First-principles data

Crystal  Symmetry  System  Functional  Remark  Specific ballistic conductance Gb/A along the wire axis at T = 300 K [×10¹⁵ S/m²]
Hf1 Si2  Cmcm  free-standing 0.82 nm diameter [001] nanowire, 12 atoms per repeat, as Hf4Si8, in a competing nonmagnetic state  RPBE on rescaled r²SCAN geometries  not checked against measurements; functionals differ widely on its moments; another spin state competes  0.505